Simulation summary

Formula & Symmetry & System & Functional & Remark & Result \\
\hline
HfZrO4 & Pc & vacancy of O next to a vacancy of Zr, on the O site with 1 Hf + 2 Zr neighbours at a mean 2.11 Å, net spin 0 μB at charge 0 and 1 μB at charge -1 & DD-r2SCAN & one charge is never the lowest (negative U); the host also self-traps holes; such values missed their lab check & vertical photoionization energy for hole emission from charge state 0 5.83 eV \\
c-silicon & - & Bi_{Si}-Bi_{Si} complex, overall spin moment 1 μB when the defect charge is +1, 0 μB when it is 0 & HSE06 hybrid DFT & one charge is never the lowest (negative U); it has rearranged away from the named sites; the pair isn't bound at some charges; such energies were too low in their lab check & Franck-Condon photoionization energy for electron release from charge 0 0.69 eV; vertical emission energy for radiative hole capture at charge state 0 0.45 eV \\
monoclinic HfO2 & P21/c & Lu on Hf's site next to Lu on Hf's site, net spin 1 μB at charge -1 and 0 μB at charge -2, in a metastable form at charge -2 & DD-r2SCAN & one charge is never the lowest (negative U); the pair isn't bound at some charges; the host also self-traps holes; such values missed their lab check & vertical photoionization energy for hole emission from charge state -1 2.78 eV \\
monoclinic zirconia & - & Pt_{Zr} defect, overall spin moment 2 μB when the defect charge is +2, 1 μB when it is +1 & HISS & the same atoms are lower as another defect; the host also self-traps holes; such values missed their lab check & vertical photoionization energy for hole emission from charge state +2 1.53 eV \\